{"compound": "TiScB4", "space_group": "Pmmm", "system": "spin-orbit: if heavy", "method": "r2SCAN", "electrical resistivity due to phonon scattering at 300 K in the direction of highest conductivity (r²SCAN plus any spin-orbit coupling correction) [μΩ cm]": 7.90, "maximum-to-minimum directional resistivity ratio from r2SCAN with any spin-orbit coupling correction": 1.32, "ρ_ph(77 K) from Ziman's formula (r2SCAN, with any SOC correction) [μΩ cm]": 0.24, "temperature coefficient of the phonon-limited resistivity at 300 K (r2SCAN, with any spin-orbit correction) [% per K]": 0.546, "τ_Drude (300 K, r2SCAN, SOC-corrected where applicable) [fs]": 23.9, "Drude plasma frequency from r2SCAN, SOC-corrected where applicable [eV]": 4.84}
{"compound": "Al3Ni4Ge", "space_group": "Im-3m", "system": "spin-orbit: if heavy", "method": "r2SCAN", "electrical resistivity due to phonon scattering at 300 K in the direction of highest conductivity (r²SCAN plus any spin-orbit coupling correction) [μΩ cm]": 8.29, "maximum-to-minimum directional resistivity ratio from r2SCAN with any spin-orbit coupling correction": 1.00, "ρ_ph(77 K) from Ziman's formula (r2SCAN, with any SOC correction) [μΩ cm]": 1.26, "temperature coefficient of the phonon-limited resistivity at 300 K (r2SCAN, with any spin-orbit correction) [% per K]": 0.366, "τ_Drude (300 K, r2SCAN, SOC-corrected where applicable) [fs]": 13.4, "Drude plasma frequency from r2SCAN, SOC-corrected where applicable [eV]": 6.63}
{"compound": "ScSiSe", "space_group": "P4/nmm", "system": "spin-orbit: if heavy", "method": "r2SCAN", "electrical resistivity due to phonon scattering at 300 K in the direction of highest conductivity (r²SCAN plus any spin-orbit coupling correction) [μΩ cm]": 16.79, "maximum-to-minimum directional resistivity ratio from r2SCAN with any spin-orbit coupling correction": 9.91, "ρ_ph(77 K) from Ziman's formula (r2SCAN, with any SOC correction) [μΩ cm]": 2.55, "temperature coefficient of the phonon-limited resistivity at 300 K (r2SCAN, with any spin-orbit correction) [% per K]": 0.387, "τ_Drude (300 K, r2SCAN, SOC-corrected where applicable) [fs]": 7.9, "Drude plasma frequency from r2SCAN, SOC-corrected where applicable [eV]": 5.07}
{"compound": "Mo6V2Ti", "space_group": "P-31m", "system": "spin-orbit: if heavy", "method": "r2SCAN", "electrical resistivity due to phonon scattering at 300 K in the direction of highest conductivity (r²SCAN plus any spin-orbit coupling correction) [μΩ cm]": 6.97, "maximum-to-minimum directional resistivity ratio from r2SCAN with any spin-orbit coupling correction": 1.40, "ρ_ph(77 K) from Ziman's formula (r2SCAN, with any SOC correction) [μΩ cm]": 0.84, "temperature coefficient of the phonon-limited resistivity at 300 K (r2SCAN, with any spin-orbit correction) [% per K]": 0.390, "τ_Drude (300 K, r2SCAN, SOC-corrected where applicable) [fs]": 13.7, "Drude plasma frequency from r2SCAN, SOC-corrected where applicable [eV]": 6.43}
{"compound": "Ti4ZrC5", "space_group": "R-3m", "method": "r2SCAN", "electrical resistivity due to phonon scattering at 300 K in the direction of highest conductivity (r²SCAN plus any spin-orbit coupling correction) [μΩ cm]": 16.03}
{"compound": "Ba2Cu3", "space_group": "R-3m", "system": "spin-orbit: if heavy", "method": "r2SCAN", "electrical resistivity due to phonon scattering at 300 K in the direction of highest conductivity (r²SCAN plus any spin-orbit coupling correction) [μΩ cm]": 25.02, "maximum-to-minimum directional resistivity ratio from r2SCAN with any spin-orbit coupling correction": 1.50, "ρ_ph(77 K) from Ziman's formula (r2SCAN, with any SOC correction) [μΩ cm]": 5.90, "temperature coefficient of the phonon-limited resistivity at 300 K (r2SCAN, with any spin-orbit correction) [% per K]": 0.344, "τ_Drude (300 K, r2SCAN, SOC-corrected where applicable) [fs]": 17.3, "plasma energy ħω_p (r2SCAN) [eV]": 3.17}
{"compound": "AgPd2MgCa3", "space_group": "Cmcm", "system": "spin-orbit: if heavy", "method": "r2SCAN", "electrical resistivity due to phonon scattering at 300 K in the direction of highest conductivity (r²SCAN plus any spin-orbit coupling correction) [μΩ cm]": 11.82, "maximum-to-minimum directional resistivity ratio from r2SCAN with any spin-orbit coupling correction": 1.73, "ρ_ph(77 K) from Ziman's formula (r2SCAN, with any SOC correction) [μΩ cm]": 2.91, "temperature coefficient of the phonon-limited resistivity at 300 K (r2SCAN, with any spin-orbit correction) [% per K]": 0.352, "τ_Drude(300 K) [fs]": 19.9, "plasma energy ħω_p (r2SCAN) [eV]": 3.99}
{"compound": "Al3BeNi", "space_group": "Cmcm", "system": "spin-orbit: if heavy", "method": "r2SCAN", "electrical resistivity due to phonon scattering at 300 K in the direction of highest conductivity (r²SCAN plus any spin-orbit coupling correction) [μΩ cm]": 8.12, "maximum-to-minimum directional resistivity ratio from r2SCAN with any spin-orbit coupling correction": 1.71, "electron-phonon resistivity at 77 K in the Ziman approximation [μΩ cm]": 0.87, "temperature coefficient of the phonon-limited resistivity at 300 K (r2SCAN, with any spin-orbit correction) [% per K]": 0.424, "τ_Drude (300 K, r2SCAN, SOC-corrected where applicable) [fs]": 17.5, "Drude plasma frequency from r2SCAN, SOC-corrected where applicable [eV]": 5.29}